r²SCAN gives Tl substituting for Pb in CsPbCO3F (P-6m2) (1 in 6) (remark: doubtful: the cell's symmetry or starting geometry may have kept it from a lower structure) an average bond length at the dopant site (8 nearest neighbors) of 2.683 Å. MACE-MPA-0 (machine-learned potential) predicts that a Ni-for-Ag substitution (site 2 of 2) in triclinic Ba$_{2}$Ag$_{2}$Se$_{3}$ (P$\bar{1}$) (site fraction 1/8) has a substitution energy E$_{sub}$ of 0.98 eV. LDA gives neutral N at an interstitial site in tetragonal RhPtNiAl$_{3}$ (P4mm) (24 atoms/cell) a mean density of states in a window of roughly ±0.4 eV centred on E$_{F}$ of 0.354 states/eV per atom. N12 gives tetragonal TaAg$_{2}$Cu (P4/mmm) a calculated band gap of 0.00 eV. LDA predicts that cubic silver (Im$\bar{3}$m) has a mean density of states in a window of roughly ±0.4 eV centred on E$_{F}$ of 0.299 states/eV per atom. DD-r2SCANH predicts that a neutral native Ta interstitial in monoclinic RbTaP$_{2}$O$_{8}$ (C2/m) (36 atoms/cell) has a calculated E$_{LUMO}$ − E$_{HOMO}$ of 3.131 eV, a net magnetic moment of the simulation cell (spin only) of 1 μ_B and a largest atomic spin magnetic moment of 0.492 μ_B. r²SCAN gives the (001) monoclinic Pt$_{5}$Ni$_{4}$ surface (C2/m) (thickness t = 7.6 Å) a mean density of states in a window of roughly ±0.2 eV centred on E$_{F}$ of 1.016 states/eV per atom, a spin polarization near E$_{F}$ of -43.87 % and a largest atomic spin magnetic moment of 1.048 μ_B. MACE-MPA-0 (machine-learned potential) predicts that a Cd-for-Bi substitution (3-fold site) in pilsenite (Bi$_{4}$Te$_{3}$) (R$\bar{3}$m) (site fraction 1/16) has a substitution energy E$_{sub}$ of 0.61 eV. PBEsol gives the (010) monoclinic MgCdSSe surface (Pm) (thickness t = 14.6 Å) a calculated band gap of 1.97 eV. PBEsol gives a Ge-for-In substitution (site 1 of 2) in tetragonal Pd$_{12}$In$_{3}$Sn (P4/mmm) (site fraction 1/6) a mean density of states in a window of roughly ±0.4 eV centred on E$_{F}$ of 0.687 states/eV per atom. HLE17 gives a two-dimensional (2D) nanosheet of orthorhombic BaSeS (Cmcm) (1 ML) a valence band maximum below the vacuum level of 6.13 eV. PBEsol gives a neutral Hf interstitial in HfPd8Al2 (Immm) (33-atom cell, from the pure elements) a formation energy of -1.56 eV. HSE12s predicts that Y4AsPSe2 (P2/m) has a mean density of states in a window of roughly ±0.4 eV centred on E$_{F}$ of 0.276 states/eV per atom. HSE06 gives rhombohedral Y$_{3}$Pd$_{2}$Al$_{7}$ (R$\bar{3}$m) an E$_{form}$ of -0.81 eV per atom. PBEsol predicts that Sn substituting for Al (site 1 of 6) in RhCu3Al6 (P3m1) (1 in 18) has a mean density of states in a window of roughly ±0.4 eV centred on E$_{F}$ of 0.220 states/eV per atom. HSE06 gives a two-dimensional (2D) nanosheet of ZrTeHI (remark: doubtful) an EA of 2.40 eV.